* Sn segregated at the Σ7 (21-30)[0001] symmetric tilt grain boundary in hcp Ru, Ru-site substitution at the loosest site, GB area per solute 0.61 nm²: r2SCAN (remark: this method missed its lab check) segregation energy from a substitutional site in bulk Ru (negative if bound) -1.57 eV